First-principles data

Crystal & System & Method & Remark & avg. ESP at layer 5 atoms minus avg. ESP at layer 4 atoms (bottom-up numbering) [mV] & Interlayer electron transfer from layer 4 up to layer 5 [×10¹² cm⁻²] \\
\hline
5-layer stack of BN in Ab Ca Ac Cb Bc stacking & stacking listed bottom to top, anions in uppercase & r²SCAN+rVV10 & not checked against measurements & -22.4 & 0.17 \\